Calculated properties

Compound & Symmetry & Functional & Volume [Å³/atom] \\
\hline
Cd2Zn2TeS3 & Cm & HSE06 & 24.7 \\
PtPd₃ & P-6m2, No. 187 & optB88-vdW & 15.4 \\
HfSnPtS₆ & P3m1, No. 156 & optB88-vdW & 21.5 \\
RbNa₄AuP₂ & R-3m, No. 166 & HSE03 & 26.1 \\